Compound & Space group & System & Method & Remark & Result \\
\hline
a-InGaO (In:Ga = 1:1) & - & In atom (with a share of the trapped electrons; neighbours O at 2.07, 2.25, 2.27 and 2.30 Å; nearest metal In at 2.75 Å; 1.87 Å from the defect) at an O vacancy with one H 2.5 Å away (charge -1; as H on metal; the missing O was bonded to 3 In; the metals nearest to the vacant site are In at 1.6 Å, In at 1.9 Å, In at 2.2 Å, Ga at 3.2 Å and In at 3.5 Å) & r2SCAN ΔSCF & not checked against measurements; a learned potential made the glass; metals trap two of the electrons, and in HSE06 such forms are almost never as stable as charge +1; without the cell's charged background, about 0.2 eV higher per unit of positive charge & core-level In 3d binding-energy shift (relative to its element's mean in the defect-free film) -0.06 eV \\
regular Si-Si bond with an added N atom near the Si$_4$O$_5$N$_2$/Si(001) interface & - & at a depth of 0.1 Å in amorphous Si$_4$O$_5$N$_2$ from interface 2 & HSE06 hybrid DFT & one site in one model; a lower state of another sort isn't counted; not checked against measurements & passivation reaction energy (negative if exothermic) exchanging atoms with N2 molecules (Fermi level at mid-gap of Si) -0.81 eV; passivation reaction energy (negative if exothermic) from NH3, releasing 3/2 H2 (Fermi level at mid-gap of Si) 0.30 eV \\
polar orthorhombic (Pca21) ZrO2 with Ba on 6.25% of the cation sites and compensating vacancies on 3.12% of the O sites & - & (001) film at 0% biaxial strain, one quasi-random Zr30Ba2O62 cell, lowest unconstrained path found for polarization reversal in 32 formula units & r2SCAN+rVV10 & - & volume per cation site (at the transition state) 34.42 Å³; theoretical band gap (at the transition state) 4.15 eV \\
ordered Hf$_{0.5}$Zr$_{0.5}$O$_2$ & No. 7 & pair made of an O self-interstitial and Si substituting for Hf, polar orthorhombic phase, Hf and Zr in alternate (001) planes, charge +1, spin 1/2, about C1 symmetry, nucleus: O with 1 O at 1.31 Å, 1 Hf at 2.28 Å and 1 Zr at 2.31 Å, 1.31 Å from the atom with the most spin & DD-PBE0 on HSE06 geometries & this charge is never the stable one & isotropic ¹⁷O hyperfine coupling a -23.5 MHz; axial ¹⁷O hyperfine coupling b (A∥ = a + 2b) -57.1 MHz; quadrupole coupling eQVzz/h of ¹⁷O -15.1 MHz; net spin on the atom (in its Voronoi cell) 0.314 electrons \\
clean Mo(110) & - & band of the antisymmetric Ta-Cl stretch of Cl bonded to Mo and Ta (mixed with the symmetric Mo-Cl stretch of Cl bonded to three Mo; one mode per cell) at the reacting site after the step TaCl5 → TaCl4* + Cl*, 1.1 nm² supercell & r2SCAN+rVV10 & such values missed their lab check in r2SCAN+rVV10; the product may have lower forms & harmonic wavenumber 309 cm-1 \\
gaseous Sb(tBu)Cl2 & - & name: (tert-butyl)dichloroantimony & ωB97M-V//ωB97X-D3(BJ) & not checked against measurements & vertical ionization energy 9.02 eV; adiabatic ionization energy 8.44 eV; adiabatic electron affinity 1.45 eV; anion vertical detachment energy 3.04 eV \\
a-InGaO (In:Ga = 3:1) & - & O atom (neighbours Ga at 1.91 Å (which has 4 O), In at 2.25 Å (5 O), In at 2.26 Å (5 O), In at 2.53 Å (6 O); 3.18 Å from the defect) at an O vacancy (charge +2; the missing O was bonded to 2 In and 2 Ga; nearest metals Ga at 2.3 Å, In at 2.3 Å, Ga at 2.4 Å, In at 2.6 Å and Ga at 3.4 Å) & HSE06 on r2SCAN geometries & such values missed their lab check; a learned potential made the glass; includes a lasting rearrangement of the glass & quadrupole coupling C_Q of ¹⁷O 2.93 MHz; field-gradient asymmetry η 0.87 \\
amorphous In2O3 & - & reaction In-O + HCl → In-Cl + H-O of one molecule with one In-O bond, at one 2.27 Å bond picked as typical, with the attacked In bonded to 5 O, and the leaving O to 4 In at angles of 89°, 92° and 115° to the bond, before the molecule comes & r2SCAN+rVV10 & a learned potential made the glass & Bader charge of the attacked In 1.91 e; Bader charge of the leaving O -1.26 e \\
P-doped CdTe (F-43m, 2.3×10²⁰ cm⁻³, 1.56% of Te sites substituted) & - & non-SOC calculation, ordered array of charge-neutral dopants, undoped r2SCAN+rVV10 cell parameters & LAK on r2SCAN geometries & the same calculation in HSE06 missed its lab check & rise of the absorption edge (undoped host with as many holes in rigid bands) 0.164 eV; optical effective mass (undoped host with as many holes in rigid bands) 0.604 m_e; unscreened plasma energy (undoped host with as many holes in rigid bands) 0.718 eV \\
cation-terminated In$_{0.5}$Ga$_{0.5}$As(001) capped with Al$_2$O$_3$ & - & Ga dangling bond (backed by two As and one O) with added OH (charge 0; 0.2 Å into the amorphous Al2O3 from the interface; nearest its centre are O at 0.6 Å, H at 1.0 Å and Ga at 1.4 Å) in a stack & PBEsol on HSE06 geometries & atoms' shifts narrowly missed their lab check; one small model of the interface; the alloy is an ordered stand-in & initial-state O 1s binding-energy shift caused by the defect (one atom 4.0 Å from the defect's centre) 0.01 eV; initial-state In 3d binding-energy shift caused by the defect (one atom 4.0 Å from the defect's centre) 0.01 eV; initial-state O 1s binding-energy shift caused by the defect (mean over 2 atoms 4.1 Å from the defect's centre) 0.01 eV; initial-state Al 2p binding-energy shift caused by the defect (one atom 4.2 Å from the defect's centre) 0.03 eV; initial-state Al 2p binding-energy shift caused by the defect (one atom 4.3 Å from the defect's centre) 0.06 eV; initial-state In 3d binding-energy shift caused by the defect (one atom 4.8 Å from the defect's centre) 0.04 eV \\
zinc-blende gallium monophosphide & No. 216 & pair made of H in an interstitial position and a P vacancy, charge +1, spin 1/2, about Cs symmetry, nucleus: P with 4 Ga at 2.35 to 2.38 Å, 2.37 Å from the atom with the most spin, mean of 2 alike & PBEsol on HSE06 geometries & this charge is never the stable one; the isotropic part lacks core polarization; in a test radical the isotropic part was over 25% off the all-electron value & isotropic ³¹P hyperfine coupling a 33.7 MHz; axial ³¹P hyperfine coupling b (A∥ = a + 2b) 6.49 MHz \\
wurtzite Zn0.67Mg0.33O with S on 8.33% of the anion sites & - & stress-free, one quasi-random Zn32Mg16O44S4 cell & HSE06 on r2SCAN+rVV10 geometries & this method missed its lab check & theoretical band gap (counting any defect levels) 3.14 eV \\
an extra Rh atom in amorphous SiOₓ with x = 1.5 & - & charge +1, mean over cells & r2SCAN meta-GGA & not checked against measurements; the glass is a bond-switching model; charge or spin leaves the guest in some cells; an electronic state is unsure; a lower path may be missing & barrier to migrate 10 Å from its lowest site 3.19 eV \\
HfSiO4 & I41/amd & Cu on Hf's site, charge -2, spin 1/2, about C2v symmetry, nucleus: Cu with 4 O at 2.06 to 2.11 Å, part of the defect and with the most spin & r2SCAN on HSE06 geometries & transition-metal guests' couplings missed their lab check; the orbital term is left out, and may be large & axial ⁶³Cu hyperfine coupling b (A∥ = a + 2b) -278 MHz \\
B substituting for Si at the Σ5 (310)[001] symmetric tilt grain boundary in diamond-cubic Si & - & substitution for Si, distance to boundary plane 3.5 Å, q = -1, one solute atom every 0.94 nm² & r2SCAN meta-GGA & not checked against measurements; no finite-size charge correction & segregation energy from a substitutional site in bulk Si (negative if bound) -0.08 eV \\
bond-breaking step Si(CH$_3$)$_3$* → Si(CH$_3$)$_2$* + CH$_3$* on the Al/Cu-terminated (101) slab of θ-CuAl$_2$ & - & - & r2SCAN+rVV10//rev-vdW-DF2 & the same calculation in rev-vdW-DF2 missed its lab check & activation barrier from the adsorbed reactant 0.54 eV \\